Simulation summary

Task: estimate the HSE06 result for Mg3NiO4 in Cmmm.
Answer: m$_{h}$* (harmonic average over directions) 1.841 m_0, Hill-averaged shear modulus G$_{H}$ 127.1 GPa, Young's modulus (Voigt–Reuss–Hill average) 307.8 GPa, largest atomic spin magnetic moment 1.735 Bohr magnetons, Poisson's ratio (Voigt–Reuss–Hill average) 0.211 and longitudinal wave velocity of the polycrystalline aggregate 8.873 km/s

Q: What does r²SCAN give for K2Al2Se3S in Pm (remark: doubtful)?
A: The m$_{h}$* (harmonic average over directions) is 2.138 m_0.

Q: What does r2SCAN+D3(BJ) give for HfPtSSe3 in Cm?
A: The m$_{h}$* (harmonic average over directions) is 0.813 m_0 and the median energy of optical transitions is 3.183 eV.

Task: estimate the HSE06+D3 result for InSeCl in P3m1 (remark: doubtful).
Answer: m$_{h}$* (harmonic average over directions) 0.464 m_0

Task: estimate the WC result for ordered Hg$_{0.2}$Zn$_{0.4}$Cd$_{0.4}$S$_{0.2}$Te$_{0.8}$ in P1 (P1 configuration, 56% heteroatomic pairs).
Answer: m$_{h}$* (harmonic average over directions) 0.145 m_0

Task: estimate the mBEEF result for Kr in Fm$\bar{3}$m (+3% equibiaxial strain in (111)) (remark: doubtful).
Answer: m$_{h}$* (harmonic average over directions) 3.011 m_0

Task: estimate the r2SCAN+D3(BJ) result for C$_{2}$H$_{7}$NS in Cc (pressurized to 4.5 GPa).
Answer: m$_{h}$* (harmonic average over directions) 1.310 m_0

Task: estimate the MS-B86bl result for chalcopyrite CuAlSe$_{2}$ in I$\bar{4}$2d.
Answer: m$_{h}$* (harmonic average over directions) 0.448 m_0

Task: estimate the r²SCAN result for Cd4Ga6O12S in I-43m.
Answer: m$_{h}$* (harmonic average over directions) 0.835 m_0 and median energy of optical transitions 8.388 eV

Task: estimate the PBEsol+D3(BJ) result for CsAlSe$_{2}$ in C2/c.
Answer: m$_{h}$* (harmonic average over directions) 1.513 m_0

Task: estimate the optB88-vdW result for CBr3F3Ge in C2/m (at 3 GPa).
Answer: m$_{h}$* (harmonic average over directions) 1.583 m_0

Q: What does LDA give for NaScW$_{2}$O$_{8}$ in P$\bar{3}$m1 (remark: doubtful)?
A: The m$_{h}$* (harmonic average over directions) is 4.176 m_0.